Computed values

monoclinic YAl3N4 (space group Cm), gallium atom occupying an aluminum lattice site (GaAl), ordered-alloy cell, site 2a, N coordination number 4, mean interatomic distance to these N atoms 1.96 Å by DFT-HSE06 (remark: this charge state isn't settled) -> Ga–N nearest-neighbour bond length for charge +1 1.96 angstrom, Ga off-site displacement, q = +1 0.11 angstrom, Ga–N nearest-neighbour bond length for charge 0 1.97 angstrom, Ga off-site displacement, q = 0 0.01 angstrom
Al7BN8 (space group Cm), Ga on Al's site, an ordered alloy, on the 4b site with 4 N neighbours at a mean 1.90 Å by DD-RSH-CAM (remark: this charge state isn't settled) -> Ga–N nearest-neighbour bond length for charge +3 1.81 angstrom, Ga off-site displacement, q = +3 0.23 angstrom, Ga–N nearest-neighbour bond length for charge +2 1.85 angstrom, Ga off-site displacement, q = +2 0.17 angstrom, Ga–N nearest-neighbour bond length for charge 0 1.90 angstrom, Ga off-site displacement, q = 0 0.01 angstrom
monoclinic InAl7N8 (space group Cm), gallium atom occupying an aluminum lattice site (GaAl), ordered-alloy cell, site 2a, N coordination number 4, mean interatomic distance to these N atoms 1.91 Å by DFT-HSE06 -> Ga–N nearest-neighbour bond length for charge 0 1.94 angstrom, Ga off-site displacement, q = 0 0.01 angstrom
h-BN (space group P63/mmc), Ga on B's site by DD-RSH-CAM -> Ga–N nearest-neighbour bond length for charge +1 1.79 angstrom, Ga off-site displacement, q = +1 1.05 angstrom, Ga–N nearest-neighbour bond length for charge 0 1.77 angstrom, Ga off-site displacement, q = 0 0.90 angstrom, Ga–N nearest-neighbour bond length for charge -2 1.90 angstrom, Ga off-site displacement, q = -2 1.01 angstrom